DFT results

Crystal & Space group & System & Method & Result \\
\hline
Al₃GaP₂As₂ & Pmm2, no. 25 & - & DFT-PBEsol & volume per atom 21.6 Å3/atom \\
SiBr₂Cl & C2/m, no. 12 & external pressure of 1.5 GPa & r2SCAN+D3(BJ) & computed band gap E_g 4.68 eV \\